{"formula": "Sc4Rh8Zn2CdGa", "sg": "I4/mmm", "xc": "PET-MAD-S 1.6 (machine-learned potential)", "transverse wave speed cT in a polycrystalline solid [km/s]": 2.886, "θD from elastic constants [K]": 387.8}
{"formula": "ordered Ta0.5Nb0.5Mo6", "sg": "R-3", "xc": "DFT-PBEsol", "transverse wave speed cT in a polycrystalline solid [km/s]": 3.315, "θD from elastic constants [K]": 441.5}
{"formula": "SrPb5Te6 (strontium lead telluride)", "sg": "P-31m", "xc": "SevenNet-l3i5 (machine-learned potential)", "transverse wave speed cT in a polycrystalline solid [km/s]": 1.524, "θD from elastic constants [K]": 153.3}
{"formula": "CsAuSe2S", "sg": "C2/c", "xc": "DFT-PBEsol", "transverse wave speed cT in a polycrystalline solid [km/s]": 1.006, "θD from elastic constants [K]": 108.4}
{"formula": "intermetallic La4Pd4Zn3Sn", "sg": "Pm", "xc": "DFT-r2SCAN", "transverse wave speed cT in a polycrystalline solid [km/s]": 1.577, "θD from elastic constants [K]": 188.7}
{"formula": "HfTi2Ru6Fe3C3", "sg": "C2/m", "xc": "PET-OMat-S (machine-learned potential)", "transverse wave speed cT in a polycrystalline solid [km/s]": 4.001, "θD from elastic constants [K]": 570.8}
{"formula": "Hg2ZnCd3S2Se4", "sg": "P1", "xc": "DFT-PBEsol", "remark": "doubtful: it relaxed to a cell whose proportions differ from the given one's by over 8%", "transverse wave speed cT in a polycrystalline solid [km/s]": 1.663, "θD from elastic constants [K]": 187.9}
{"formula": "HfTi3Mo4N4", "sg": "I4mm", "xc": "DFT-r2SCAN", "transverse wave speed cT in a polycrystalline solid [km/s]": 4.064, "θD from elastic constants [K]": 585.3}